Calculated properties

monoclinic hafnium dioxide, Lu atom occupying a Hf lattice site neighboring a C atom occupying an O lattice site, charge +2, spin 1/2, on the O site with 3 Hf at a mean 2.08 Å, about C1 symmetry, nucleus: Hf with 6 O at 2.06 to 2.22 Å and 1 C at 2.30 Å, 2.3 Å from the atom with the most spin; HSE06 (remark: the isotropic part lacks core polarization); principal ¹⁷⁷Hf hyperfine value (smallest in size): 24.5 MHz; principal ¹⁷⁷Hf hyperfine value (middle in size): 30.0 MHz; principal ¹⁷⁷Hf hyperfine value (largest in size): 62.4 MHz